First-principles data

A neutral Cd vacancy in MgCdZnO3 (P3m1) (24-atom cell) was studied in DFT-PBEsol, where its mean outward shift of the defect site's first shell of neighbours equals 0.094 Å and its largest shift of a host atom equals 0.105 Å. B2 CoFe was studied in revPBE, where its net moment equals 2.28 μB/atom. Experimentally, it has a saturation moment per atom of 2.35 μB (CuZn type, 0 K, ordered state). Within DFT-PBE, the (010) surface plane of gold(III) oxide (Fdd2) (6.5-Å-thick slab) (remark: doubtful: the gap is so narrow that the bands may be crossed or inverted) is found to have a calculated smallest direct gap of 0.141 eV. Al₂As₅B₂In₄Sb₃ (Amm2) was studied in hybrid DFT (HSE06) (remark: doubtful: it includes the strain energy of another functional's geometry), where its energy of mixing from In2AlBSb4 and In2AlBAs4 in the Pmm2 structure equals 2.067 meV/atom. Within rev-vdW-DF2, MnNiSe2 (R3m) is found to have an energy of formation of -0.31 eV/atom. The (010) surface plane of Al₆NbTa (C2/m) (9.6-Å-thick slab) was studied in DFT (r2SCAN), where its work function equals 4.40 eV. Within DFT-PBEsol, the (100) surface of D023 ZrAl3 (I4/mmm) (6.0 Å film) is found to have a surface energy of 1.89 J/m2. The (010) surface plane of MnP-type chromium arsenide (5.4-Å-thick slab) was studied in DFT-PBE, where its surface energy equals 1.35 J/m2. Within DFT-PBE, the (001) surface plane of disilicon carbide (Fd3̄m) (8.1-Å-thick slab) (remark: doubtful: it includes the strain energy of another functional's geometry) is found to have a surface energy of 0.67 J/m2. The (110) surface of half-Heusler TiPtGe (F-43m) (8.3 Å film) was studied in DFT-PBE, where its electron affinity equals 3.98 eV. CaCdO₆Sn₂ (R3) was studied in DFT-PBEsol, where its mean electron mass equals 0.25 m_e. A neutral Taᵢ center in body-centered cubic tantalum (vs. pure elements, 32 atoms/cell) was studied in DFT-PBEsol (remark: doubtful), where its defect formation energy equals 7.10 eV. The (010) surface plane of Ag₂CuSn (P2₁/m) (7.0-Å-thick slab) was studied in DFT-PBE, where its density of states within about 0.2 eV of the Fermi level equals 0.372 states/eV per atom. Within DFT (r2SCAN), the (100) surface plane of Ge₃LaRh (I4mm) (8.8-Å-thick slab) is found to have a surface energy of 1.04 J/m2. A neutral Pb vacancy in Pb2AlNbO6 (P4/mmm) (30-atom cell) was studied in DFT-PBEsol, where its mean outward shift of the defect site's first shell of neighbours equals 0.044 Å and its largest shift of a host atom equals 0.481 Å. A two-dimensional structure of 3R-tungsten disulfide (layer count 4) was studied in rev-vdW-DF2, where its cleavage energy equals 0.40 J/m2. Within DFT-PBE, a sheet of CuNi2I6 (C2/m) (2 layers) (remark: not the ground state) is found to have a work function of 5.27 eV. Within rev-vdW-DF2, the (111) surface plane of 3C-silver (4.7-Å-thick slab) is found to have a work function of 4.67 eV. In the lab, the (111) surface of Ag (Fm-3m) shows a work function of 4.42 eV (single crystal, (111) face). Within DFT (LDA), the (112̄0) surface plane of Al₂GaP₃ (P3m1) (9.6-Å-thick slab) is found to have a surface energy of 1.07 J/m2. Within DFT-PBEsol, Al₅As₃P₂ (R3m) (remark: doubtful: it relaxed to a cell whose proportions differ from the given one's by over 8%) is found to have a calculated widest gap near the Fermi level of 1.194 eV and a calculated gap between filled and empty levels of 1.194 eV. Fe₂NiPt (Pmmm) was studied in WC (remark: doubtful: it includes the strain energy of another functional's geometry), where its energy of formation equals -0.13 eV/atom. Within DFT (r2SCAN), a neutral V_Cd center in cadmium chromium selenide spinel (28-site supercell) is found to have a mean outward shift of the defect site's first shell of neighbours of -0.072 Å and a largest shift of a host atom of 0.074 Å. Si3GeO8 (P3m1) was studied in rSCAN (remark: doubtful: it includes the strain energy of another functional's geometry), where its energy of mixing from SiO2 and GeO2 in the P63/mmc structure equals 14.35 meV/atom. Within DFT-PBE, the (100) surface plane of PbPdSr₄ (Pmn2₁) (5.3-Å-thick slab) is found to have a calculated band gap of 0.00 eV.